Computed values

Zr5Mn4Cu in P4/mmm by r2SCAN with spin–orbit coupling -> μ_orb of Cu (spins ∥ c) 0.002 Bohr magnetons, orbital moment per Cu atom (M ∥ a) 0.005 Bohr magnetons
Ce8MnS17 in C2/m by r2SCAN meta-GGA -> Js 0.099 T, spin polarization ratio at the Fermi level 100 %
La2NF in R-3m by r2SCAN meta-GGA -> electronic density of states at the Fermi level N(EF) 0.31 per eV per atom
Nb3Ru in Fm-3m by r2SCAN meta-GGA -> 450 nm reflectance 62 %, 550 nm reflectance 64 %, 633 nm reflectance 67 %, 650 nm reflectance 67 %
Rb6ZnFeO5 in Cm by r2SCAN+U -> formation energy relative to the convex hull 5 meV per atom, D_calc 4.05 g/cm^3
HgZn2TeO6 in C2/c by r2SCAN meta-GGA -> ΔHf -1.1 eV atom⁻¹
ErV6Sn6 in P6/mmm by r2SCAN meta-GGA -> average Bader charge of Er 1.46 e, average Bader charge of V 0.52 e, average Bader charge of Sn -0.76 e
La6Ru2RhPt in R3 by r2SCAN meta-GGA -> rigidity modulus 16.4 GPa, Young's modulus 44.4 GPa, lateral contraction ratio ν 0.36, D_calc 7.51 g/cm^3, bulk modulus 51.4 GPa, universal anisotropy index A^U 0.18